Computed values

Within DFT-r2SCAN, rhombohedral Mg<sub>3</sub>Zr<sub>5</sub> in R-3m, No. 166 (NSP calculation) is found to have a V/N of 22.6 A^3/atom.